First-principles data

interstitial hydrogen close to the interface between Al2SiO5 and GaN(0001), 0.3 Å into the GaN from interface 2, the N face, (000-1), of GaN against Al2SiO5, bonded to 1 N at charge +1, bonded to 1 Si at charge -1, Fermi level at the VBM of GaN, against H2 molecules by HSE06 (remark: one site in one model; not checked against measurements) → E_f (q = +1) -2.05 eV, E_f (q = -1) 4.13 eV
interstitial O in amorphous In-Ga oxide (In:Ga = 1:1), at a site where it rests at charge 0 as a peroxide ion, with O bonded to Ga at 2.00 Å, In at 2.16 Å, and O bonded to In at 2.22 Å, In at 2.34 Å, In at 2.53 Å, Fermi level at the conduction band minimum, against ½O2 by HISS (remark: a learned potential made the glass; not checked against measurements, and a related check on crystals missed; a single hole may be bound too weakly; one site in one model; includes a lasting rearrangement of the glass) → E_f (q = -1) 0.16 eV
Ti(N(CH3)2)Cl2 adsorbed on Si-terminated C49-TiSi2(021) (axes a < c < b) by optB88-vdW//rev-vdW-DF2 (remark: the same calculation in rev-vdW-DF2 missed its lab check) → formation energy (reference states: Ti(s), CH4(g), NH3(g), HCl(g), H2(g)) -2.93 eV
Zn interstitial near the amorphous HfO2/amorphous In3GaZn2O8 interface, 2.7 Å into the amorphous In3GaZn2O8 from interface 2, bonded to 4 O at charge +2, Fermi level at the VBM of amorphous In3GaZn2O8, against hcp Zn by HSE06 (remark: one site in one model; includes a wider rearrangement of the stack; the defect moves or rebonds away from this site; a hybrid's energy for a metal is a doubtful reference; not checked against measurements) → E_f (q = +2) -5.03 eV